Calculated properties

The reaction Si-N + CH3OH → Si-OCH3 + H-N of one molecule with one Si-N bond in H-containing amorphous SiOCN (11 at.% H, simulated as Si40O40N18C10H14) (at one 1.78 Å bond picked as typical, with the attacked Si bonded to 1 O, 2 N and 1 C, and the leaving N to 3 Si at angles of 109° and 126° to the bond, in the product) was studied in r²SCAN+rVV10 (remark: the glass is a bond-switching model; the attacked bond doesn't fully break), where its Si–N distance for the scissile bond (attacked to departing atom) equals 1.94 Å, its interatomic distance from the attacked Si center to the O of the reacting molecule equals 1.79 Å, its internuclear distance r from the transferred H to the O of the attacking molecule equals 3.36 Å and its separation between the departing nitrogen and the hydrogen being transferred equals 1.04 Å.